Simulation summary

With HSE06@PBE, we obtain for KNbO3 [Pm-3m] (+2% biaxial strain in the (001) plane) a computed bandgap of 3.31 eV.
Calculations on Mg4SnGeSi2O12 [P1, #1] with DFT-HSE06 yield a computed bandgap of 4.65 eV.